1. VCuBe₄ (R3̄m, no. 166): r²SCAN ΔHf -0.17 eV atom⁻¹
2. BaTlBi (P3m1, no. 156): HSE06 computed Eg (direct) 1.04 eV
3. PbFCl-type calcium hydride chloride (P4/nmm, no. 129): r²SCAN computed Eg (direct) 4.25 eV
4. sodium hexafluorophosphate (R3̄, no. 148): HSE06 computed bandgap 10.13 eV